PET-OMat-S (machine-learned potential) predicts that CdHgZn2Te4 (space group Cm, no. 8) has a volume of 33.0 Å³/atom.
PBEsol predicts that Cd5Zn3S4Se4 (space group Cm, no. 8) has a volume of 24.2 Å³/atom.